Computed values

| Compound | Space group | Case | Theory | Remark | Result | experimental value |
|---|---|---|---|---|---|---|
| hcp zinc | P6<sub>3</sub>/mmc | (10-10) slab, thickness t = 13.6 Å | PBEsol | - | surface formation energy 0.87 J/m2 | Zn (P63/mmc): mean surface energy = 0.83 J/m² (solid at melting point) |
| Tl2BiAsCl8 | Immm | - | AM05 | - | m<sub>e</sub>* 0.48 m_0 | - |
| HfO2 | P21212 | (010) surface, 7.7 Å film | PBEsol | - | electron affinity χ 1.71 eV | HfO2 (phase not stated): electron affinity = 2.7 eV |
| Au<sub>2</sub>PbP<sub>2</sub> | Cmcm | neutral gold-on-lead antisite defect, 30-atom cell, chemical potentials of the pure elements | PET-MAD-S 1.6 (machine-learned potential) | - | formation energy E<sub>f</sub> 0.38 eV | - |
| In4Al2As5N | Cm | - | PBE | - | mean atomic volume 24.7 Å3/atom | - |
| Sn<sub>2</sub>S<sub>3</sub>Se | - | neutral selenium-on-sulfur antisite defect (site 1 of 3) in a sheet, 36-atom supercell | HSE03 | - | calculated widest DOS gap near the Fermi level E<sub>F</sub> 1.533 eV; calculated HOMO-LUMO gap 1.533 eV | - |
| In<sub>2</sub>GaAlP<sub>4</sub> | R3m | neutral missing phosphorus atom (next to 1 Ga and 3 In), 32-atom supercell | PBE | doubtful | net spin magnetization integrated over the cell 0.087 Bohr magnetons; maximum site-projected spin moment 0.007 Bohr magnetons | - |
| NaLi2Sc3N3Cl3 | Cm | (010) surface, 10.0 Å film | PBEsol | - | ⟨d<sub>NN</sub>⟩ 2.169 Å; z<sub>max</sub> − z<sub>min</sub> of the slab's atomic positions 9.236 Å; minimum distance between any two atoms 1.926 Å | - |
| RuAs | Pnma | (001) surface, 12.7 Å film | LDA | doubtful: it includes the strain energy of another functional's geometry | surface formation energy 1.89 J/m2 | - |
| alpha-germanium telluride | - | (11-20) slab, thickness t = 10.4 Å | PW91 | - | surface formation energy 0.30 J/m2 | - |
| CsTlClBr | P4mm | (110) slab, thickness t = 3.4 Å | HSE06@PBE | - | electron affinity χ 1.75 eV | - |
| wurtzite indium antimonide | - | (10-10) slab, thickness t = 4.0 Å | WC | - | ionisation energy 4.83 eV | InSb (F-43m): ionisation energy = 4.77 eV (photothreshold) |